r2SCAN+rVV10 with HSE06 band edges predicts that F on Se's site in SiSe2 (I4/mcm) has a number of unpaired electrons in the +1 charge state of 0.00, a number of unpaired electrons in the 0 charge state of 1 and a number of unpaired electrons in the -1 charge state of 0.00.
r2SCAN meta-GGA predicts that Ba$_3$Ga$_4$O$_9$ (P$\bar{1}$) has a mean atomic volume of 16.8 Å³ per atom.
r2SCAN meta-GGA gives a (010) slab of Ga$_3$AlO$_6$ (P$\bar{1}$) (terminated by 2 O, with GaAlO$_2$ beneath, from the bulk band edges) an electron affinity χ of 3.65 eV.
HSE06 hybrid DFT predicts that a (0001) slab of Sr$_3$Mg$_2$Cu$_2$As$_4$ (P$\bar{3}$m1) (Mg-terminated, with As beneath, from the bulk band edges) has a VBM depth below vacuum of 3.03 eV.